DFT results

Q: What does r²SCAN give for NaLiMnS2 (P3m1)?
A: The energy of formation is -1.33 eV/atom.

Q: What does r²SCAN give for AcAuAl2 (Cmcm)?
A: The energy of formation is -0.62 eV/atom.

Task: estimate the r2SCAN+U result for ZnV2O6 (C2221).
Answer: energy of formation -2.18 eV/atom

Task: estimate the r²SCAN result for Rh2O3 (Ia-3).
Answer: energy of formation -0.76 eV/atom
Experimentally, Rh2O3 (phase not stated) has a formation enthalpy of -91.5 kcal/mol, or -0.794 eV/atom (298 K).

Task: estimate the r²SCAN result for BeCr2S4 (Pnma).
Answer: energy of formation -1.09 eV/atom

Task: estimate the GGA-PBE result for Sc2Au2InBi (I-42d).
Answer: energy of formation -0.65 eV/atom

Task: estimate the HSE result for Li6BeF8 (Fm-3m).
Answer: energy of formation -3.08 eV/atom

Task: estimate the r²SCAN result for TlAlF4 (Cmc21).
Answer: energy of formation -3.21 eV/atom

Q: What does GGA-PBE give for LaAlO3 (Imma)?
A: The energy of formation is -3.27 eV/atom.
In the lab, LaAlO3 (perovskite, R-3c) shows a formation enthalpy of -1801.6 kJ/mol (298 K).

Q: What does r2SCAN+U give for CaMn(BO3)2 (R-3)?
A: The energy of formation is -2.65 eV/atom.

Q: What does r2SCAN+rVV10 give for BiBO3 (P21/c)?
A: The energy of formation is -2.03 eV/atom.

Task: estimate the r²SCAN result for NaCoF3 (Pnma).
Answer: energy of formation -2.56 eV/atom

Q: What does r2SCAN+U give for Ba2FeTiO6 (I4/mmm)?
A: The energy of formation is -2.78 eV/atom.

Q: What does r2SCAN+rVV10 give for YAuO2(SeO4) (P-1)?
A: The energy of formation is -1.47 eV/atom.

Q: What does r2SCAN+rVV10 give for ThSe2 (Pnma)?
A: The energy of formation is -2.04 eV/atom.

Q: What does r2SCANh give for Sr2ZnWO6 (I4/m)?
A: The energy of formation is -2.70 eV/atom.